Simulation summary

VOF [No. 14]
functional: r2SCAN+U shifted to the HSE06 gap
long-wavelength limit of the optical refractive index n_∞: 2.13
electronic part of the relative permittivity (ε_el): 4.53
refractive index at 589 nm: 2.39
static electronic birefringence: 0.241
Δn at 589 nm: 0.501
direct optical absorption onset E_onset at 1 μm⁻¹: 2.52 eV

PaFeKO₅ [No. 15]
functional: r2SCAN+U shifted to the HSE06 gap
long-wavelength limit of the optical refractive index n_∞: 2.20
electronic part of the relative permittivity (ε_el): 4.85
refractive index at 589 nm: 2.43
static electronic birefringence: 0.312
Δn at 589 nm: 0.793
direct optical absorption onset E_onset at 1 μm⁻¹: 1.76 eV